First-principles data

Q: What does PBEsol+D3 give for Ag2HgSnSe2S2 (C2) (remark: doubtful: it includes the strain energy of another functional's geometry)?
A: The ΔE_mix vs. I-42m Ag2HgSnS4 and I-42m Ag2HgSnSe4 is -1.128 meV per atom.